Calculated properties

| compound | space group | case | theory | remark | result |
|---|---|---|---|---|---|
| lanthanum nickel copper silicide (La$_{2}$Ni$_{4}$CuSi$_{3}$) | P-4m2, #115 | -1.5% biaxial strain in the (110) plane | SevenNet-0 (machine-learned potential) | - | energy relative to the unstrained cell 2.228 meV/atom; mean in-plane stress, positive in tension -1.452 GPa |
| LaPdSb | P63/mmc | - | r²SCAN+SOC | - | density of states within about 0.4 eV of the Fermi level 0.382 states/eV per atom |
| intermetallic Co$_{7}$CuNi$_{2}$ | P3m1, #156 | - | r2SCAN meta-GGA | - | formation energy 0.01 eV/atom |
| lutetium gallium silicide (Lu$_{2}$GaSi$_{2}$) | Immm, #71 | - | PET-OMat-S (machine-learned potential) | without LO-TO splitting | highest zone-center phonon frequency 398 cm-1 |